Simulation summary

Calculations on the reactant complex of the gas-phase protolysis RuF5 + (CH3)2NNH2 → Ru(CH3N(CH3)NH)F4 + HF (quartet) with ωB97X-D3(BJ) (remark: spin-contaminated) yield a r_Ru–F (bond cleaved in the reaction) of 2.07 Å, a Ru-F Mayer bond order (bond broken by the reaction) of 0.50, a r_H–N (bond cleaved in the reaction) of 1.04 Å, a H-N Mayer bond order (bond broken by the reaction) of 0.88, a Ru–N distance (bond formed in the reaction) of 3.48 Å and a MBO of the Ru–N bond that forms in the reaction of 0.00.

Calculations on a silicon vacancy adjacent to a scandium-for-silicon substitution in 4H-carborundum (both defects at cubic (k) sites of the Si sublattice, net magnetic moment 2 μB at q = -1 and 3 μB at q = -2, not the lowest-energy form but a metastable one at q = -2) with DFT-HSE06 (remark: the same atoms are lower as another defect; the spin is unsure; a lower electronic state was found; the pair isn't bound at some charges; the carrier changes its orbital on the way; one vibration describes it poorly; from an extrapolated curve; such barriers missed their lab check, and real ones can be far lower) yield a classical barrier to electron trapping by the defect in charge state -1, from configuration-coordinate curves of 0.13 eV.

Calculations on the reaction H* + H* → H2(g) (recombinative desorption) at two top atoms that face each other across a trough (Si-H and Ge-H) on H-covered Si(110) (1.25 nm² cell) with rev-vdW-DF2//r2SCAN+rVV10 (remark: r2SCAN+rVV10 missed its lab check on barriers) yield an activation barrier of 2.00 eV and an activation energy of the reverse reaction starting from the adsorbed products of 0.11 eV.

Calculations on an O atom (neighbours In at 2.08 Å (which has 5 O), Zn at 2.17 Å (4 O), In at 2.17 Å (5 O), In at 2.23 Å (6 O); 2.51 Å from the defect) at an O vacancy (charge 0; the missing O was bonded to 1 In, 1 Ga and 2 Zn; nearest metals Ga at 1.5 Å, Zn at 1.7 Å, Zn at 2.1 Å, In at 2.4 Å and Zn at 3.4 Å) in amorphous mixed oxide of indium, gallium and zinc in the atomic proportions 4:2:3 with LAK with a full core hole on r2SCAN geometries (remark: such values missed their lab check; a learned potential made the glass) yield an E_onset(with defect) − E_onset(without defect) for the same atom's O K-edge absorption of -0.34 eV and a shift of the intensity-weighted mean energy of the O K-edge absorption vs. the same atom with the defect absent of -0.12 eV.

With DFT-r2SCAN, we obtain for substitutional B on a threefold-coordinated Ge site with three Ge neighbors near the HfO₂/Ge(001) interface (depth 0.6 Å in the Ge, lower (001) face against HfO₂, interface 2) (remark: one site in one model; shallow levels aren't counted) a charge state of lowest formation energy over the whole Ge band gap of 0.00 e.

With r2SCAN-D4/SMD//B3LYP-D4, we obtain for hydrolysis of the Si–O bond in Si(OH)₃-OAl(OH)₂(H₂O) (aluminum silicate cluster model) by water in aqueous solution (associative pathway in pure water, 3 extra explicit H2O) (remark: this method missed its lab check; the change with temperature is unreliable; the metal has fewer neighbors than in many solids, so may react far more easily than its film; the metal may hold too few waters; forms with a further bridge, which can be much lower, were left out) a log10(k_Eyring/s⁻¹) per bond at 80 °C in pure water of 1.9 and a log10(k_Eyring/s⁻¹) per bond at 160 °C in pure water of 4.0.

Calculations on a Zn atom (bonded to 4 O; 3.28 Å from the defect) at an O vacancy holding one H (charge +1; as H on metal; the missing O was bonded to 3 In and 1 Zn; nearest metals In at 2.0 Å, Zn at 2.3 Å, In at 2.4 Å, In at 2.5 Å and Zn at 2.8 Å) in amorphous mixed oxide of indium, gallium and zinc in the atomic proportions 2:1:3 with HSE06 on r2SCAN geometries (remark: such values missed their lab check; a learned potential made the glass; the sign means little, as η is near 1) yield a C_Q(⁶⁷Zn) of 24.4 MHz.

Calculations on a Ga atom (bonded to 5 O at 1.86 to 2.33 Å) in amorphous mixed oxide of indium, gallium and zinc in the atomic proportions 2:3:1 (quenched sample no. 4, free of defects) with LAK on r2SCAN geometries (remark: such values missed their lab check; a learned potential made the glass) yield a ⁷¹Ga quadrupole coupling constant (C_Q) of -9.4 MHz.

With HSE06-D3(BJ)//r2SCAN+rVV10, we obtain for the reaction Si(hfac)* + Hhfac(g) → Si(hfac)2* + H* (on O) at a top Si atom (originally bonded to 4 O) on a-SiO₂ with free OH at 1.4 per nm² (1.45 nm² slab cell) (remark: not checked against measurements; a state may be metastable; another Si also takes a fifth neighbour, which the equation doesn't show; crowded by its periodic images; one patch of a glass that a learned potential made; the site is in a strained three-membered ring; the surface is metastable, as it has a lower form) an energy of reaction for ligand uptake of -0.79 eV.

With r2SCAN+rVV10, we obtain for the reaction Ge-Se + HCl → Ge-Cl + H-Se of one molecule with one Ge-Se bond in a-GeSe₂ (for cleavage of one 2.44 Å bond selected for a low transition-state energy, where the attacked Ge has 2 Se neighbors and the departing Se has 2 Ge neighbors, with an Ge–Se–Ge angle of 94°) (remark: this method missed its lab check on reaction energies; a learned potential made the glass; the attacked bond doesn't fully break) an overall reaction energy from the free gas molecule and guest-free glass to the product (negative if downhill) of -0.10 eV.

With LAK on r2SCAN geometries, we obtain for an In atom (bonded to 6 O at 2.09 to 2.62 Å) in amorphous In-Zn mixed oxide with a molar In-to-Zn ratio of 5:1 (quenched sample no. 7, free of defects) (remark: such values missed their lab check, which had only other elements; a learned potential made the glass) a ¹¹⁵In quadrupolar coupling constant C_Q of -292 MHz.

With DFT-HSE06, we obtain for a cobalt-for-hafnium substitution in HfZrO₄ (hafnium zirconate) [Pc, monoclinic] (polar orthorhombic phase, Hf and Zr in alternate (001) planes, charge -2, spin 3/2, about C1 symmetry, nucleus: O with 1 Hf at 2.09 Å, 2 Zr at 2.11 to 2.19 Å and 1 Co at 2.26 Å, 2.26 Å from the atom with the most spin) a principal component of A(¹⁷O) with the smallest absolute value of -6.47 MHz, a ¹⁷O A-tensor eigenvalue of intermediate magnitude of -6.66 MHz, a ¹⁷O HFC principal value Aii (greatest in magnitude) of -13.5 MHz and a core spin-polarisation contribution to A_iso(¹⁷O) of 1.21 MHz.

With transition-state theory with Eckart tunneling on PW6B95-D3(BJ)//ωB97X-D3(BJ), we obtain for the gas-phase abstraction SiH(N(CH3)2)3 + CH3 → SiH(N(CH2)(CH3))(N(CH3)2)2 + CH4 a base-10 logarithm of the limiting high-pressure rate constant k∞ in cm³ molecule⁻¹ s⁻¹ at 100 °C of -15.5, a base-10 logarithm of the limiting high-pressure rate constant k∞ in cm³ molecule⁻¹ s⁻¹ at 200 °C of -15.1, a base-10 logarithm of the limiting high-pressure rate constant k∞ in cm³ molecule⁻¹ s⁻¹ at 300 °C of -14.8 and a base-10 logarithm of the limiting high-pressure rate constant k∞ in cm³ molecule⁻¹ s⁻¹ at 400 °C of -14.5.

Calculations on a scandium-for-titanium substitution in TiC (titanium monocarbide) [Fm3̄m, cubic] with PBEsol on r2SCAN geometries (remark: not checked against measurements) yield a dissolution energy of Sc with elemental bulk Sc and Ti as reference states of 1.36 eV.

With DFT-r2SCAN, we obtain for Sn on Hf's site next to Ta on Hf's site in monoclinic HfO2 [P21/c] (net spin 0 μB at charge +1 and 1 μB at charge 0, in a metastable form at charge 0) (remark: one charge is never the lowest (negative U); such barriers missed their lab check, and real ones can be far lower) a Marcus electron-capture barrier, q = +1 of 0.00 eV.

Calculations on the bimolecular gas-phase exchange HfF₄ + BCl₃ → HfClF₃ + BCl₂F with PBE0-D3(BJ)//ωB97X-D3(BJ) (remark: not checked against measurements) yield a relative enthalpy ΔH of the singlet TS in step 1 of 2 at 298 K (separated reactants as zero) of -8.0 kJ mol⁻¹.

Calculations on the reaction NiCp(NO)* → Ni(cyclo[CCHCHCHCH])(NO)* + H* on Al/Ni-terminated NiAl(110) precovered with 3.0 (Cp) per nm² (1.64 nm² cell) with rev-vdW-DF2 yield a C-H bond length in the transition state (breaking bond) of 1.72 Å, a magnitude of the TS imaginary frequency with the slab atoms held fixed of 871 cm^-1, a net QTAIM charge on the adsorbate in the transition state of -2.32 e and a zero-point energy contribution to the forward activation barrier of -0.22 eV.

Calculations on CNH(a) → NH(a) + C(a) on the platinum (111) surface with r2SCAN+rVV10//rev-vdW-DF2 (remark: not checked against measurements) yield an energy change of the surface reaction, each species adsorbed on its own of -0.27 eV.

Calculations on an In atom (bonded to 5 O; 3.42 Å from the defect) at an O vacancy holding one H (charge -1; as H on metal; the missing O was bonded to 4 In; nearest metals In at 2.0 Å, In at 2.3 Å, In at 2.3 Å, In at 2.3 Å and In at 3.6 Å) in amorphous In-Ga mixed oxide with a molar In-to-Ga ratio of 3:1 with DFT-r2SCAN (remark: such values missed their lab check, which had only other elements; a learned potential made the glass; it may ionize in a larger cell; metals trap two of the electrons, and in HSE06 such forms are almost never as stable as charge +1) yield a ¹¹⁵In quadrupolar coupling constant C_Q of 299 MHz and an asymmetry ηQ of the quadrupole coupling tensor of 0.57.

With ωB97M-V/C-PCM//B3LYP-D4, we obtain for the aqueous cleavage of the Ti-O bond of TiF3-OTi(OH)3 (a cluster model of TiO2) by acid hydrolysis with H3O⁺ (3 further explicit waters, etchant at 1 mol/L, hydrolysis) (remark: this method missed its lab check; includes the metal's uptake of water; the metal may hold too few waters; forms with a further bridge, which can be much lower, were left out) a relative Gibbs energy of the pre-reactive complex (25 °C, separated reactants as zero) of -65.1 kJ mol⁻¹, a free energy barrier to Ti–O bond breaking measured from the isolated reactants at 25 °C of 7.0 kJ mol⁻¹ and a ΔG of the product complex vs. separated reactants (25 °C) of -11.1 kJ mol⁻¹.

Calculations on a chromium-for-zinc substitution in zinc-blende ZnSe (net magnetization 4 μB (q = 0), 5 μB (q = -1)) with DD-r2SCAN yield a ΔQ (0/-1) of 2.75 amu^½ Å and a maximum atomic displacement between charge states 0 and -1 of 0.10 Å.

With r2SCAN+rVV10, we obtain for the reaction O-H* + Zr(OMe)4 → O-Zr(OMe)3* + MeOH (first ligand exchange) on hydroxylated α-Al₂O₃(0001) surface with 15.3 nm⁻² of bridging OH (A_cell = 1.37 nm²) (remark: so low a frequency is only rough) a transition-state ν_imag (lower bound) of 112 cm^-1.

Calculations on the gas-phase protolysis Hf(CH3O)4 + CH3SH → Hf(CH3O)3(CH3S) + CH3OH with transition-state theory with Eckart tunneling on ωB97M-V//ωB97X-D3(BJ) (remark: this method missed its lab check on rates) yield a base-10 logarithm of the limiting high-pressure rate constant k∞ in cm³ molecule⁻¹ s⁻¹ at 100 °C of -17.1, a base-10 logarithm of the limiting high-pressure rate constant k∞ in cm³ molecule⁻¹ s⁻¹ at 200 °C of -16.4, a base-10 logarithm of the limiting high-pressure rate constant k∞ in cm³ molecule⁻¹ s⁻¹ at 300 °C of -15.9 and a base-10 logarithm of the limiting high-pressure rate constant k∞ in cm³ molecule⁻¹ s⁻¹ at 400 °C of -15.6.

Calculations on an O atom (bonded to 2 Ga and 2 Zn; to 1 Ga and 2 Zn without the defect; 1.67 Å from the defect) at an O vacancy holding one H (charge +1; as H on metal; the missing O was bonded to 2 Ga and 1 Zn; nearest metals Ga at 1.6 Å, Ga at 2.0 Å, Zn at 2.5 Å, Zn at 3.1 Å and Zn at 3.3 Å) in amorphous Ga-Zn oxide (Ga:Zn = 1:1) with HSE06 on r2SCAN geometries (remark: such values missed their lab check; a learned potential made the glass) yield a ¹⁷O NMR quadrupolar coupling parameter C_Q of 1.95 MHz.

Calculations on a gallium vacancy adjacent to a beryllium-for-gallium substitution in ZB gallium(III) arsenide (total spin moment of 0 μB in the 0 charge state and 1 μB in the -1 charge state, with a metastable structure in the -1 charge state) with DD-r2SCAN + one-dimensional multiphonon theory with HSE06 coupling (remark: the same atoms are lower as another defect; the spin is unsure; may be a broken-symmetry spin state; from an extrapolated curve; near or past the s-wave limit, so it only shows fast capture; such values missed their lab check badly, and real capture can be far faster) yield a direct NMP hole capture cross section, 300 K, charge state -1 of 5.8e-14 cm².

Calculations on an La atom dissolved interstitially in amorphous MgSiO₃ (in the +1 charge state, mean over the most stable site of each cell) with DFT-r2SCAN (remark: a learned potential made the glass) yield a Bader charge of La of 2.19 e and a spin moment of the whole cell (N↑ − N↓) of 0.0 Bohr magnetons.

Calculations on gaseous SnCl2(SMe2) (name: dichloro(dimethyl sulfide)tin) with G0W0@ωB97X-D3(BJ)//ωB97X-D3(BJ) (remark: not checked against measurements) yield a negative of the energy of occupied level 2 relative to vacuum, counted from the highest, degenerate levels grouped of 10.5 eV, a negative of the energy of occupied level 3 relative to vacuum, counted from the highest, degenerate levels grouped of 10.9 eV, a negative of the energy of occupied level 4 relative to vacuum, counted from the highest, degenerate levels grouped of 11.4 eV, a negative of the energy of occupied level 5 relative to vacuum, counted from the highest, degenerate levels grouped of 12.0 eV, a negative of the energy of occupied level 6 relative to vacuum, counted from the highest, degenerate levels grouped of 12.8 eV and a negative of the energy of occupied level 7 relative to vacuum, counted from the highest, degenerate levels grouped of 13.9 eV.

Calculations on Cu interstitial at the (111) CTB in GaP (gallium(III) phosphide) [F4̄3m, cubic] (rotation-related twin domains, q = +1, E − E_bulk, with E_bulk at its most stable bulk site on the polar boundary's lower-energy side) with HSE06 on r2SCAN geometries (VASP) (remark: not checked against measurements; uncertain by about 0.005 eV from the potential step across the fault) yield a site energy E_site for a position adjacent to 4 P and offset 2.8 Å from the middle of the fault toward the anion-polar face of -0.014 eV.

With DFT-HSE06, we obtain for a titanium-for-magnesium substitution adjacent to a nitrogen-for-oxygen substitution in MgO (magnesia) [Fm3̄m, cubic] (charge +2, spin 1/2, about C2v symmetry, nucleus: Mg with 5 O at 2.03 to 2.17 Å and 1 N at 2.18 Å, 2.18 Å from the atom with the most spin, mean of 4 alike) (remark: the isotropic part lacks core polarization) a ²⁵Mg A-tensor eigenvalue closest to zero of -1.03 MHz, a ²⁵Mg principal hyperfine coupling constant of intermediate magnitude of 1.58 MHz and a largest-magnitude principal value of the ²⁵Mg hyperfine tensor of 1.59 MHz.

Calculations on gaseous YFCl2 (name: dichlorofluoroyttrium) with G0W0@ωB97X-D3(BJ)//ωB97X-D3(BJ) (remark: not checked against measurements) yield a negative of the energy of occupied level 7 relative to vacuum, counted from the highest, degenerate levels grouped of 32.9 eV, a negative of the energy of occupied level 8 relative to vacuum, counted from the highest, degenerate levels grouped of 34.3 eV and a negative of the energy of occupied level 9 relative to vacuum, counted from the highest, degenerate levels grouped of 36.6 eV.

With RPBE//rev-vdW-DF2, we obtain for the reaction SiH3Cl* → SiH2Cl* + H* on Si-terminated CoSi2(111) precovered with 9.9 Cl per nm² (1.12 nm² cell) (remark: the layer has a lower arrangement that the search missed; the surface itself rearranges; the layer rearranges into a higher form than its reference, and a lower one may exist; may include a further rebuilding of the surface; DFT didn't follow the whole path; the clean surface's value is doubtful) a change in apparent activation energy relative to the clean surface, both measured from the gas phase of 1.77 eV.

With DFT-PBEsol, we obtain for the band of the antisymmetric C-H stretch of CH3 bonded to Si (6 modes per cell) at the reacting site after the step N-H* + SiMe3(NMe2) → N-SiMe3* + HNMe2 on (101̄0) surface of β-Si₃N₄ bearing 4.5 NH₂ and 4.5 NH per square nanometer (1.3 nm² per periodic cell) (remark: such values missed their lab check in r2SCAN+rVV10; the product may have lower forms) an intensity-weighted band center in the harmonic approximation of 3033 cm^-1.